Simulation summary

elemental sulfur (S) (space group Cmcm) (at 6 GPa) was studied in HSEsol, where its calculated direct gap E_g,dir equals 1.417 eV.
C5H5F3Zr (space group P2_1/m) (at 1.5 GPa) was studied in M06-2X, where its calculated direct gap E_g,dir equals 8.202 eV.